Compound  Space group  Case  Theory  Magnetic moment [μ_B/atom]
tetragonal Ti$_3$Au$_4$Al  #139  (100) slab, d$_{slab}$ = 11.0 Å  r2SCAN meta-GGA  0.32